DFT results

CoSi$_2$ (cobalt disilicide) (Fm$\bar{3}$m, no. 225), migration of the Re interstitial by r2SCAN => QTAIM (Bader) net atomic charge of Re at the saddle point -0.99 e, local magnetic moment on Re in the transition state 0.03 μ_B, saddle-point relaxation volume 14.8 Å³, nearest rhenium-silicon distance at the transition state 2.31 Å, nearest rhenium-cobalt distance at the transition state 2.80 Å